Simulation summary

compound & space group & system & theory & remark & result \\
\hline
a-Al$_{2}$O$_{3}$ slab with 7.2 surface OH per nm² & - & reaction O-[C4H12NSi]* + Mo(NtBu)2(NMe2)2 → O-Mo(NtBu)2(NMe2)* + [C4H12NSi]NMe2 (Mo(NtBu)2(NMe2)2 = bis(tert-butylimido)bis(dimethylamido)molybdenum) at a full inhibitor layer of bis(dimethylamino)dimethylsilane (bound by SiMe2(NMe2)2 + H* → SiC4H12N* + C2H7N; 1.8 per nm²), 1.11 nm² of surface per supercell & optB88-vdW//r2SCAN+rVV10 & not checked against measurements; one patch of a glass that a learned potential made; the slab has a lower form & reaction energy (from the separated reactants to the adsorbed products) 2.37 eV \\
the gas-phase reaction IrHF5 → IrF4 + HF & - & - & PBE0-D3(BJ) & - & magnitude of the transition state's imaginary frequency 1266 cm-1; Ir-H distance in the transition state (breaking bond) 1.633 Å; Ir-F distance in the transition state (breaking bond) 1.988 Å; F-H distance in the transition state (forming bond) 1.376 Å \\
unsupported (112) nanosheet comprising 12 cationic layers of t-HfO$_{2}$ (P42/nmc) & - & pristine surface, fixed symmetry, indexed using lattice parameters 3.6, 3.6 and 5.2 Å & one-shot HSE06 on r2SCAN+rVV10 orbitals and geometries & this method missed its lab check; keeps its phase only while its symmetry is held; the k-mesh can miss a band edge & ionisation energy (from the bulk band edge, mean of both faces) 6.85 eV \\
anatase TiO$_{2}$ & I4$_{1}$/amd, no. 141 & H hopping between interstitial positions, path: the lowest for long-range travel within one plane, charge +1 & HSE06 & a rival form or path lies close; not checked against measurements & lowest principal value of the saddle's elastic dipole less the ground state's orientation average (positive if it expands the crystal) 0.5 eV; middle principal value of the saddle's elastic dipole less the ground state's orientation average (positive if it expands the crystal) 0.7 eV; highest principal value of the saddle's elastic dipole less the ground state's orientation average (positive if it expands the crystal) 3.1 eV \\
a-InGaZnO$_{4}$ obtained at a quenching rate of 270 K ps⁻¹ & - & O atom (neighbours Ga at 1.85 Å (which has 4 O), In at 2.06 Å (5 O), In at 2.14 Å (6 O)), no defects, quench #5 & r2SCAN ΔSCF & not checked against measurements; a learned potential made the glass & core-level O 1s binding-energy shift (relative to its element's mean in the defect-free film) -0.01 eV \\
the second transition state in the aqueous oxidation of the Ge-Si bond of GeH2-Si on an edge of a ten-atom cage cut from silicon and capped with H, as on a (100) face, with Si elsewhere (a cluster model of SiGe) by HO2⁻ & - & 3 further explicit waters, etchant at 1 mol/L, multistep oxidation; at this point: Ge-O forms, Ge-Si breaks and O-O breaks & ωB97M-V/SMD//B3LYP-D4 & - & Ge-Si Wiberg bond order (bond to the leaving group) 0.33; intrinsic atomic orbital charge on the central Ge -0.17 e; intrinsic atomic orbital charge on the leaving Si 0.58 e; Ge-O Wiberg bond order (forming bond) 0.16 \\
Pt-site Cr in free-standing 1T-PtSe$_{2}$ single layer & - & - & HSE06 & - & most stable charge with Fermi level in mid gap -1 e; highest stable charge 0.00 e; lowest stable charge -1 e \\
oxygen vacancy point defect in non-crystalline Ga$_{2}$O$_{3}$ & - & 180-atom supercell, sample 1 & HSE06 (relaxed in HSE06) + transition-state theory with r2SCAN prefactors & a learned potential made the glass; not checked against measurements & log10 of the defect's diffusivity in cm²/s (charge +2, at 100 °C) -28.1; log10 of the defect's diffusivity in cm²/s (charge +2, at 200 °C) -22.2; log10 of the defect's diffusivity in cm²/s (charge +2, at 300 °C) -18.4; log10 of the defect's diffusivity in cm²/s (charge +2, at 400 °C) -15.7 \\